[r2SCAN] PdPt₆In [P4/mmm, tetragonal]: color coordinate L* = 86, color coordinate a* = 0.00, yellowness (b*) = 5, chroma in the CIE L*a*b* colour space = 5